Crystal	Method	Remark	Activation barrier from the separately adsorbed reactants [eV]
the reaction MoCl5* + SiH3* → MoCl4* + SiH3Cl* on Mo(110)	RPBE//rev-vdW-DF2	only an estimate, as no saddle converged; further bonds break past the saddle	0.63
reaction CH<sub>3</sub>OH* + O* → CH<sub>3</sub>O* + OH* on the Ru(10-11) surface	r2SCAN+rVV10//rev-vdW-DF2	the same calculation in rev-vdW-DF2 missed its lab check	0.25